AM05 predicts that ZrTi2MoGe2 (P4mm) has a V/N of 16.2 Å³/atom.

DD-r2SCANH predicts that calcium cadmium oxide (CaCd₂O₃) (P3̄m1, trigonal) has a computed Eg of 2.80 eV.